Formula, Symmetry, Functional, Formation energy from the elements [eV atom⁻¹]
Ta2Nb3W, R-3m, DFT-HSE06, 0.01